First-principles data

Task: estimate the r2SCAN result for MgPd₆Zn₅ (Cmmm).
Answer: theoretical band gap 0.00 eV

Q: What does r2SCAN give for La₃AuGe₂ (Pnma)?
A: The electrons per atom (filled shells, Ge 4s) is 1.4, the band centre from the Fermi level (filled shells, Ge 4s) is -8.21 eV, the electrons per atom (filled shells, Ge 4p) is 3.0 and the band centre from the Fermi level (filled shells, Ge 4p) is -1.84 eV.

Task: estimate the GW (G₀W₀@r²SCAN) result for AlMo₄S₈ (F4̄3m).
Answer: theoretical band gap 0.75 eV

Task: estimate the r2SCAN result for Ba₂GeO₂S₂ (P2₁/m).
Answer: elastic constant (C44) 17.2 GPa, elastic constant (C55) 25.0 GPa, elastic constant (C66) 20.7 GPa, elastic constant (C15) -5.5 GPa, elastic constant (C25) 2.9 GPa and elastic constant (C35) 7.1 GPa

Task: estimate the r2SCAN result for La₄RhSb (C2/c).
Answer: electrons per atom (filled shells, La 5d) 2.2, band centre from the Fermi level (filled shells, La 5d) -1.66 eV, electrons per atom (filled shells, La 4f) 0.2, band centre from the Fermi level (filled shells, La 4f) -1.61 eV, electrons per atom (filled shells, Rh 4d) 8.2 and band centre from the Fermi level (filled shells, Rh 4d) -2.74 eV

Q: What does r2SCAN give for Yb2TeO6 (P321)?
A: The electrons per atom (filled shells, Te 5p) is 1.2, the band centre from the valence band top (filled shells, Te 5p) is -5.53 eV, the electrons per atom (filled shells, O 2p) is 5.0 and the band centre from the valence band top (filled shells, O 2p) is -2.54 eV.

Task: estimate the r2SCAN result for terbium orthovanadate (I4₁/amd).
Answer: nearest neighbours (V–O) 1.71 Å and nearest neighbours (Tb–O) 2.32 Å

Task: estimate the r2SCAN result for Tl₂(HF₂)₂F (P1̄).
Answer: electron mass (at 18° from the normal to the ab plane) 1.2 m_e, electron mass (at 21° from b) 2.3 m_e and electron mass (at 13° from a) 12 m_e

Q: What does r²SCAN+rVV10 give for KNaZnS₂ (C2/c)?
A: The field gradient Vzz (K) is -1.86 ×10²¹ V/m², the field gradient's asymmetry (K) is 0.97, the quadrupole coupling size (K) is 2.71 MHz, the highest NQR line (K) is 1.55 MHz, the field gradient Vzz (Na) is 0.73 ×10²¹ V/m² and the field gradient's asymmetry (Na) is 0.53.

Task: estimate the r²SCAN+rVV10 result for CaYNi₂ (R3m).
Answer: plasma frequency 3.17 eV, rms Fermi velocity 4.23 ×10⁵ m/s, resistivity times mean free path 22.7 ×10⁻¹⁶ Ω m², lowest plasma frequency 2.92 eV, highest plasma frequency 3.62 eV and resistivity times mean free path along best axis 20.7 ×10⁻¹⁶ Ω m²

Q: What does HSE06 give for Cs₄PtTe (P4/mmm)?
A: The theoretical least direct gap is 2.27 eV, the theoretical band gap with spin-orbit coupling is 1.86 eV and the theoretical least direct gap with spin-orbit coupling is 1.86 eV.

Q: What does r2SCAN give for Zn₄InSn (F4̄3m)?
A: The electrons per atom (filled shells, Sn 5s) is 1.8, the band centre from the Fermi level (filled shells, Sn 5s) is -6.83 eV, the electrons per atom (filled shells, Sn 5p) is 3.1 and the band centre from the Fermi level (filled shells, Sn 5p) is -3.84 eV.